[r²SCAN] nitrogen incorporated in place of oxygen in an amorphous InGaZnO4 network quenched at 270 kelvin per picosecond, charge +1, as N bonded to an O, with O bonded to Zn at 2.08 Å, In at 2.24 Å, and N bonded to Ga at 1.91 Å, Zn at 2.09 Å, In at 2.23 Å (remark: a learned potential made the glass): O-N bond length = 1.521 Å, highest harmonic wavenumber of the defect's atoms, with the host held = 765 cm-1, Bader charge of that O = -0.84 e, Bader charge of that N = -0.93 e
[GGA-PBEsol] α-cristobalite SiO2(101) with a single-silanol density of 4.9 nm⁻², band of the O-H stretch of OH bonded to Si (3 modes per cell) at the reacting site before the step O-H* + SiMe3Cl → O-SiMe2Cl* + CH4, lateral cell size 1.6 nm² (remark: not checked against measurements; rough, from few k-points): infrared intensity (per cell, summed over both in-plane directions) = 1200 km/mol